Calculated properties

According to rev-vdW-DF2, MoW2SnS8 (No. 156) (uniaxially strained by -3% along [11-20]) has a density of states within about 0.4 eV of the Fermi level of 0.087 states/eV per atom.

According to AM05, ScInN2 (R-3m) (+1.5% biaxial strain in the (0001) plane, other dimensions held) has a calculated smallest direct gap of 2.161 eV.